DFT results

At the LDA level, Nb2S3Se (space group No. 164) (remark: doubtful: it includes the strain energy of another functional's geometry) shows a total energy with respect to the P-6m2 configuration with 15% unlike-atom pairs of -4.003 meV/atom.